{"compound": "monoclinic MoBr4 (molybdenum tetrabromide)", "space_group": "C2/m", "system": "uniaxially strained by +0.8% along [001]", "method": "HSE", "net magnetic moment μ [μB per atom]": 0.20}
{"compound": "Pt", "space_group": "Im-3m", "method": "AM05", "density of states within about 0.2 eV of the Fermi energy [states/eV per atom]": 0.961, "mean Fermi velocity ⟨vF⟩ [10⁵ m/s]": 6.757}
{"compound": "rhombohedral Al2PAs", "space_group": "R-3m", "method": "GGA-PBEsol", "E_form [eV per atom]": -0.21}
{"compound": "tetragonal CdHgZn2S4", "space_group": "I-42m", "system": "uniaxially strained by +2% along [001]", "method": "Stillinger-Weber (force field)", "strain energy per atom [meV per atom]": 1.756, "stress along the uniaxial loading direction (positive for tension) [GPa]": 1.270}
{"compound": "Au2Pb5", "space_group": "R-3m", "system": "at 1 GPa", "method": "HSE", "theoretical energy band gap [eV]": 0.00}
{"compound": "HfAgF6", "space_group": "Fm-3m", "method": "GGA-PBEsol", "E_form [eV per atom]": -2.74}
{"compound": "YAg", "space_group": "Cmcm", "method": "HSE", "lowest optical-branch frequency at the BZ center (negative for an imaginary mode) [cm-1]": 88.55}
{"compound": "hexagonal KLuO2", "space_group": "P63/mmc", "system": "under 10 GPa", "method": "HSE", "average volume per atom [Å^3/atom]": 14.1}